| Formula | Symmetry | Case | Method | Remark | Volume [Å3/atom] |
|---|---|---|---|---|---|
| Hf$_{3}$TiCr$_{2}$Si$_{4}$ (hafnium titanium chromium silicide) | Amm2 | uniaxially strained by +2% along [100] | PET-MAD-S 1.6 (machine-learned potential) | - | 15.6 |
| W$_{2}$S (tungsten sulfide) | C2/m | - | PET-OMat-S (machine-learned potential) | - | 16.9 |
| CsVAs2O7 | C2 | +1.5% biaxial strain in the (010) plane | r2SCAN | - | 19.0 |
| Ge$_{2}$HgS$_{2}$Te | P$\bar{3}$m1 | under an applied pressure of 4.5 GPa | PET-MAD-S 1.6 (machine-learned potential) | - | 21.0 |
| Co$_{2}$Pt$_{2}$Ni$_{3}$Al$_{7}$ intermetallic | P4/mmm | - | SevenNet-0 (machine-learned potential) | - | 12.7 |
| MnNi$_{2}$ intermetallic | Immm | - | PBEsol | not the ground state | 10.5 |
| ordered Zr$_{0.25}$Ti$_{0.75}$Te$_{2}$ | R$\bar{3}$m | - | HSE06+D3(BJ) | - | 26.3 |
| MoPt$_{2}$S$_{4}$Te$_{2}$ | C2/m | - | PET-OMat-S (machine-learned potential) | - | 23.9 |